With r2SCAN+rVV10, we obtain for Li2MgSnSe4 (I-4m2, no. 119) a formation energy of -1.02 eV per atom.
Calculations on CaPbZrTiO6 (P21, no. 4) with r2SCANh yield a formation energy of -3.05 eV per atom.
With DFT (r2SCAN), we obtain for Cu5Te4 (Amm2, no. 38) a formation energy of -0.08 eV per atom.
With r2SCAN+rVV10, we obtain for CaSbS2F (Pca21, no. 29) (spin-restricted) a formation energy of -1.95 eV per atom.
With DFT (r2SCAN), we obtain for W2RhPt3 (Pmm2, no. 25) a formation energy of -0.34 eV per atom.
Calculations on TiVOs6B16 (Amm2, no. 38) with DFT (r2SCAN) yield a formation energy of -0.38 eV per atom.
With rev-vdW-DF2, we obtain for ordered PbI1.5Cl0.5 (Pmn21, no. 31) a formation energy of -0.78 eV per atom.
Calculations on Cd2InSbTe2 (Pmn21) with r2SCAN+rVV10 yield a formation energy of -0.40 eV per atom.
With DFT (r2SCAN), we obtain for FeNi6Zn (P4/mmm, no. 123) a formation energy of -0.12 eV per atom.
With DFT (r2SCAN), we obtain for CuAuWTe4 (Ama2) a formation energy of -0.06 eV per atom.
With DFT (r2SCAN), we obtain for Li3PbSb3Te7 (R3) a formation energy of -0.50 eV per atom.
Calculations on cadmium polonide (F-43m, no. 216) with r2SCAN+rVV10 yield a formation energy of -0.30 eV per atom.
Calculations on CsHgBSe3 (Cmcm, no. 63) with HSEsol yield a formation energy of -0.54 eV per atom.
Calculations on Lu3As2Se (Immm) with DFT (r2SCAN) yield a formation energy of -1.79 eV per atom.
With r2SCAN+rVV10, we obtain for In3SbTe3 (Cm, no. 8) a formation energy of -0.35 eV per atom.
With DFT (r2SCAN), we obtain for Ti3Mo2Ge3 (P63/mcm, no. 193) a formation energy of -0.53 eV per atom.